Compound  Space group  Functional  Result
orthorhombic Au7 Pd5 Sr1  Imm2  DFT-r2SCAN  imaginary part of the dielectric constant due to interband transitions at 3 eV 11; imaginary part of the dielectric constant due to interband transitions at 5 eV 5.3
Na3USe4  Cmmm  r2SCAN+rVV10  computed smallest direct band-gap energy E<sub>g</sub>,dir 0.99 eV; computed energy gap including spin-orbit interaction 0.79 eV
orthorhombic O9 Po1 Sb3  Cmcm  DFT-HSE06  computed VBM–CBM gap 1.7 eV
tetragonal Cs3 F8 Pa1  I4/mmm  DFT-r2SCAN  gap to the next-higher conduction band 0.00 eV; hole mass 36 m_e; valence band DOS mass 28 m_e; effective DOS N<sub>v</sub> (T = 300 K) 3.8e+21 cm^-3; energy separation ΔE to the next valence band 0.00 eV
orthorhombic Ca2 Mg1 Sn5  Pbam  DFT-r2SCAN  Ca 3d partial density of states at the Fermi level per eV per Ca atom 0.29; Sn 5s partial density of states at the Fermi level per eV per Sn atom 0.073; Sn 5p partial density of states at the Fermi level per eV per Sn atom 0.42
hexagonal Be1 Hf1 Si1  P6<sub>3</sub>/mmc  DFT-r2SCAN  mean atomic volume 14 Å³ per atom
trigonal Au2 Cs1 K1 Te2  P-3m1  r2SCAN+rVV10  solar absorptance at zero transmittance 74 %; daylight transmittance of a 10 nm film 66 %; width of the photon-energy range with hyperbolic dispersion 0.00 eV; mean imaginary part of the interband dielectric function from 800 to 2500 nm 6.5
tetragonal Bi1 Ga1 Ni5  P4/mmm  DFT-r2SCAN  g(E<sub>F</sub>) 0.50 per eV per atom
trigonal Ce2 N2 Se1  P-3m1  DFT-r2SCAN  n(Ce 5d) per atom summed over filled states 1.9; Ce 5d-band center vs. VBM (occupied states) -2.64 eV; n(Ce 4f) per atom summed over filled states 0.9; Ce 4f-band center vs. VBM (occupied states) -0.99 eV; n(N 2p) per atom summed over filled states 3.7; N 2p-band center vs. VBM (occupied states) -1.65 eV
Mn3Fe3(PO4)4  P21  r2SCAN+U  energy separation to the next valence band of the same spin 0.00 eV; energy separation between the spin-up and spin-down valence-band maxima 0.03 eV
Ta3Fe  P4/mmm  DFT-r2SCAN  ΔH<sub>f</sub> 0.0 eV/atom
orthorhombic Ba4 Ga1 Pt3  Pmm2  DFT-r2SCAN  g(E<sub>F</sub>) 0.49 per eV per atom
rhombohedral F6 Ni1 Ti1  R-3  DFT-HSE06  maximum absolute local magnetic moment on Ni (atomic-sphere integration) 1.77 μ_B
NbOTe4Cl4  P-1  r2SCAN+rVV10  closest Nb–O contact distance 1.77 Å; closest Nb–Cl contact distance 2.37 Å; d<sub>NN</sub>(Te–Te) 2.66 Å
monoclinic Cl7 Ni1 Rb2  C2/c  r2SCAN+U+rVV10  d<sub>NN</sub>(Cl–Cl) 2.06 Å; closest Ni–Cl contact distance 2.20 Å; closest Rb–Cl contact distance 3.27 Å
RhPd2Zn3  P4/mmm  DFT-r2SCAN  ΔH<sub>f</sub> -0.6 eV/atom
cubic Bi1 Co1 S1  P2<sub>1</sub>3  DFT-r2SCAN  mean atomic volume 18 Å³ per atom
SrPd4In  F-43m  DFT-r2SCAN  average volume of strontium atoms by Bader partitioning 16.5 Å³; average volume of palladium atoms by Bader partitioning 18.9 Å³; average volume of indium atoms by Bader partitioning 20.9 Å³
hexagonal Au3 Co2 Zr3  P-62m  DFT-r2SCAN  perceptual lightness L* 77; CIELAB a* (+ red, − green) 4; CIELAB b* (+ yellow, − blue) -1; C* 4
monoclinic C1 Cr1 Si2 W1 Y2  Cm  DFT-r2SCAN  normalized first moment of the occupied Si 3p projected density of states about E<sub>F</sub> -3.24 eV; n(C 2p) per atom summed over filled states 3.2; normalized first moment of the occupied C 2p projected density of states about E<sub>F</sub> -3.44 eV
Mg2NiNb2O8  C2/c  r2SCAN+U  computed direct band gap deformation potential ∂E<sub>g</sub>,dir/∂ln V 3.49 eV; volume dependence of the magnetic moment, ∂ln m/∂ln V -0.03; bulk modulus under hydrostatic loading 155 GPa
orthorhombic Au2 La1 Sr1  Amm2  DFT-r2SCAN  EFG V<sub>zz</sub> (Sr) -2.22 ×10²¹ V/m²; Sr-site field-gradient asymmetry parameter 0.43; magnitude of the Sr quadrupole coupling constant 16.3 MHz; highest-frequency Sr NQR line 2.68 MHz; EFG V<sub>zz</sub> (La) 2.80 ×10²¹ V/m²; La-site field-gradient asymmetry parameter 0.94
orthorhombic Be1 F3 Tl1  Pnma  r2SCAN + SOC  spin splitting of the valence band 0.00 meV; linear-in-k valence-band spin-splitting parameter 0.00 eV Å; spin splitting of the conduction band 0.00 meV; conduction-band spin-splitting coefficient α 0.00 eV Å
tetragonal La1 Pd5 Si2 Y1  P4/mmm  DFT-r2SCAN  worst-axis resistivity scaling figure of merit ρ<sub>0</sub> × λ 26.3 ×10⁻¹⁶ Ω m²
hexagonal Ir3 Ni1 Rh3  P6<sub>3</sub>/m  DFT-r2SCAN  N(E<sub>F</sub>) with SOC 1.36 per eV per atom; E<sub>coh</sub> with spin-orbit coupling 5.60 eV/atom
Sc3MgN  Cm  DFT-r2SCAN  single-crystal elastic constant C46 -9.9 GPa
rhombohedral As2 Be1 Rb4  R-3m  r2SCAN+rVV10  n(Rb 4p) per atom summed over filled states 6.0; Rb 4p-band center vs. VBM (occupied states) -11.85 eV; n(As 4s) per atom summed over filled states 1.6; As 4s-band center vs. VBM (occupied states) -9.10 eV; n(As 4p) per atom summed over filled states 4.4; As 4p-band center vs. VBM (occupied states) -0.86 eV
Pd5Zn2P  Pbam  DFT-r2SCAN  mean imaginary part of the interband dielectric function from 800 to 2500 nm 42
trigonal Cs1 Ga1 I6 U1  P-31c  r2SCAN+U  on-site magnetic moment m_I 0.00 μ_B
orthorhombic Au2 Ba8 N1 Pd1  Cmmm  DFT-r2SCAN  imaginary part of the dielectric constant due to interband transitions at 0.5 eV 39; imaginary part of the dielectric constant due to interband transitions at 0.75 eV 28; imaginary part of the dielectric constant due to interband transitions at 1 eV 23; imaginary part of the dielectric constant due to interband transitions at 1.25 eV 18; imaginary part of the dielectric constant due to interband transitions at 1.5 eV 14; imaginary part of the dielectric constant due to interband transitions at 2 eV 7.3
monoclinic Ag1 Cl6 Rb1 Tl1  C2  r2SCAN+rVV10  ΔE<sub>hull</sub> 54 meV/atom; cohesive energy 2.70 eV/atom; density ρ 3.66 g cm⁻³; heat of formation with spin-orbit effects included -1.112 eV/atom
monoclinic In2 Sc3 Ti3  Pm  DFT-r2SCAN  worst-axis resistivity scaling figure of merit ρ<sub>0</sub> × λ 45.8 ×10⁻¹⁶ Ω m²; transport spin polarization 30 %